Calculated properties

Within optB88-vdW, Ga substituting for Zn in La2Pt3Zn2 (space group P21/m) (1 in 8) is found to have a density of states within about 0.4 eV of the Fermi energy of 0.526 states/eV per atom.
Neutral Ga_i in tetragonal Ga2Sn2Bi (space group I4/mmm) (25-atom cell, chemical potentials of the pure elements) was studied in rSCAN (remark: doubtful: it includes the strain energy of another functional's geometry), where its E_f equals 0.01 eV.
ZrSnS2Te2 (space group Pm) was studied in rVV10, where its lowest optical phonon frequency at Γ (imaginary shown as negative) equals 58.89 cm⁻¹.
Within HSE06, the trigonal Ti2Co2NiSi4(11-20) surface (space group P-3m1) (3.8-Å-thick slab) is found to have a computed bandgap of 0.00 eV.
As_Sb (next to 3 Al and 1 In) in monoclinic In4Al3P5Sb2 (space group Cm) (substitution level 1/4) was studied in CAM-B3LYP, where its computed maximum bandgap in the neighbourhood of the Fermi energy equals 3.574 eV and its computed HOMO-LUMO energy gap ΔE_HL equals 3.574 eV.
W_V in trigonal Ta5VCN5 (space group P3m1) (substitution level 1/4) was studied in GGA-PBEsol, where its substitutional energy equals 1.05 eV.
Within mBEEF, monoclinic AgGa4Al3 (space group C2/m) is found to have a density of states within about 0.2 eV of the Fermi energy of 0.382 states/eV per atom.
Within GGA-PBEsol, the monoclinic Pb2HgS3(001) surface (space group C2/m) (12.0-Å-thick slab) is found to have an E_vac − E_CBM of 3.95 eV.
monoclinic ordered MnP0.25As0.75 (space group Pm) was studied in HSE06, where its total magnetic moment per atom equals 1.41 μB per atom.
Within HSE06+D3, a sheet of PtS2Cl2 (space group C2/m) (2 layers) is found to have a cleavage energy of 0.21 J/m².
monoclinic Sr4Ir2Cd3In (space group Cm) was studied in GGA-PBEsol, where its heat of formation equals -0.27 eV/atom.
Within GGA-PBEsol, Ti2NbRu6Al3 (space group P-3m1) is found to have a density of states within about 0.4 eV of the Fermi energy of 0.709 states/eV per atom.